Simulation summary

According to TASK, oxygen vacancy (V_O) close to the interface between amorphous Al2O3 and amorphous SiO2 (2.6 angstroms inside the Al2O3 (amorphous) from interface 1) (remark: one site in one model; shallow levels aren't counted; a nearby site is lower; a lower state of another sort isn't counted; a lower structure may be missing) has a lowest-formation-energy charge state with the Fermi level at the valence band edge of amorphous Al2O3 of 2 e and a defect charge state with the Fermi level at the conduction band edge of amorphous Al2O3 of -2 e.